Computed values

With r²SCAN, we obtain for tungsten manganese boride (WMnB) (space group Pnma, no. 62) a density of 12.99 g/cm³, an energy above competing phases of 4 meV/atom, a cohesive energy of 6.15 eV/atom and a states at Fermi level of 0.30 per eV per atom.